First-principles data

We ran r2SCAN molecular dynamics on the recoil ejection of SiBr from the surface of Si(111) with one Si-H bond per outermost atom, of which 0.9 per nm² are converted to Si-Br (single 18.78 eV recoil event, entire SiBr fragment knocked perpendicularly away from the surface, initially held by 3 Si–Si bonds with its Si atom 2.26 Å lower than the highest atom, lateral cell area 1.15 nm², 0 K) and found that its normal kinetic energy of SiBr at 73.42 fs is 8.94 eV, its normal kinetic energy of SiBr at 87.69 fs is 8.27 eV and its normal kinetic energy of SiBr at 100.46 fs is 7.93 eV.